Calculated properties

HSE06 gives the (10-10) face of Mg<sub>3</sub>ZrCu<sub>4</sub> (No. 166) (6.4 Å thick film) a density of states within about 0.2 eV of the Fermi level of 0.395 states/eV per atom.
r2SCAN predicts that the (001) face of Ta<sub>3</sub>Au<sub>2</sub> (No. 139) (7.6 Å thick film) has a density of states within about 0.2 eV of the Fermi level of 0.961 states/eV per atom.
r2SCAN gives the (110) face of NbCo<sub>2</sub>Al<sub>3</sub> (No. 123) (6.0 Å thick film) a density of states within about 0.2 eV of the Fermi level of 0.863 states/eV per atom.
r2SCAN predicts that the (110) surface of LaYPdCu (F-43m) (5.0 Å film) has a density of states within about 0.2 eV of the Fermi level of 0.906 states/eV per atom.
HSE06 gives the (010) face of Ca<sub>2</sub>Zn<sub>3</sub>In (No. 8) (9.1 Å thick film) a density of states within about 0.2 eV of the Fermi level of 0.488 states/eV per atom.
PBEsol gives the (110) surface of Hf2MoIn (P4/mmm) (7.2 Å film) a density of states within about 0.2 eV of the Fermi level of 1.093 states/eV per atom.
MGGAC gives PdSbF<sub>6</sub> (No. 225) a density of states within about 0.2 eV of the Fermi level of 0.757 states/eV per atom.
PBEsol gives the (101) face of PtIn<sub>2</sub> (No. 140) (8.5 Å thick film) a density of states within about 0.2 eV of the Fermi level of 0.493 states/eV per atom.
PBEsol gives the (001) face of Ba<sub>8</sub>AuIn<sub>2</sub> (No. 12) (7.6 Å thick film) a density of states within about 0.2 eV of the Fermi level of 1.151 states/eV per atom.
r2SCAN predicts that Sc<sub>3</sub>Co<sub>2</sub>Zn (No. 123) has a density of states within about 0.2 eV of the Fermi level of 0.493 states/eV per atom.
r2SCAN predicts that the (100) face of Sc<sub>4</sub>Ga<sub>2</sub>O (No. 139) (6.3 Å thick film) has a density of states within about 0.2 eV of the Fermi level of 0.997 states/eV per atom.
r2SCAN predicts that the (010) face of AgSn<sub>5</sub> (No. 65) (14.7 Å thick film) (remark: doubtful) has a density of states within about 0.2 eV of the Fermi level of 0.449 states/eV per atom.